DFT results

formula, symmetry, system, method, remark, result
hexagonal MoSeS, P-6m2, -, DFT (r2SCAN), -, shear modulus 27 GPa; Young's modulus 67 GPa
Li3VO4, P-43m, (110) surface, r2SCAN+rVV10, -, surface energy 1.06 J/m2
Rb2Sc2Te3S, R3m, -, DFT (r2SCAN), -, electronic permittivity by r2SCAN 6.82
cubic Co13Ni16, I-43m, -, DFT (r2SCAN), -, energy of the cheapest swap of two unlike atoms -0.04 eV
orthorhombic CsRbSc4Hf6N12, Pmma, -, DFT (r2SCAN), -, bulk modulus 174 GPa
triclinic Fe2Mo3O12, P-1, -, r2SCAN+U+rVV10, -, density 3.98 g/cm³; energy above competing phases 33 meV/atom
orthorhombic B2AsP, Pna21, H_i defect, "the study of a defect (r2SCAN, against HSE06's band edges)", -, "defect's formation energy in mid-gap, under the growth that favours it 2.86 eV"
cubic Zn15GeTe16, I-43m, (321) surface, r2SCAN+rVV10, perhaps lowered by a distortion, surface energy 0.49 J/m2
PdCu2Be3, P-3m1, -, DFT (r2SCAN), -, volume 10.2 Å³/atom
Y6Mg3O2N2Se6F2, P-1, (111) surface, r2SCAN+rVV10, -, surface energy 0.75 J/m2
Ca3Ga2Te2O12, P1, (10-1) surface, DFT (r2SCAN), may be polar, surface energy 1.25 J/m2
orthorhombic Cd31RhTe24Se8, Cmm2, -, r2SCAN+rVV10, -, largest atomic moment 1.58 μB; magnetisation 0.00 T; lead of parallel spins over the best other order -8 meV per magnetic atom